Simulation summary

At the HSE06 level, TlAlGeO4 (P31c) shows a total magnetic moment per atom of 0.00 μ_B/atom.

At the r2SCAN level, tetragonal Li<sub>2</sub>SiH<sub>6</sub> (P4<sub>2</sub>/mnm) shows a total magnetic moment per atom of 0.00 μ_B/atom.

At the r2SCAN+U level, orthorhombic ZnCrF<sub>7</sub> (Imma) (remark: the magnetic order is undecided) shows a total magnetic moment per atom of 0.00 μ_B/atom.

According to r2SCAN+U, cubic PbMnF<sub>6</sub> (Fm-3m) has a total magnetic moment per atom of 0.00 μ_B/atom.